{"compound": "amorphous HfO2 with 6.7 OH per nm²", "system": "benzenethiol adsorbed, 1.19 nm² cell", "method": "r2SCAN+rVV10", "remark": "one patch of a glass that a learned potential made", "shortest distance from the molecule's S to the surface's Hf [Å]": 3.02, "net Bader charge of the adsorbed molecule [e]": 0.05}